η6-Cu5Sn4 (space group C2) | r²SCAN+rVV10 | net magnetic moment μ 0.00 Bohr magnetons per atom
CaPbI4 (calcium lead iodide) (space group C2/m) | HSE06+D3 | net magnetic moment μ 0.00 Bohr magnetons per atom
Y4SiSe3 (space group I4/mmm) | r2SCAN meta-GGA | net magnetic moment μ 0.00 Bohr magnetons per atom
Zr-Ga compound ZrGa2 (space group Cmmm) | r2SCAN meta-GGA | net magnetic moment μ 0.00 Bohr magnetons per atom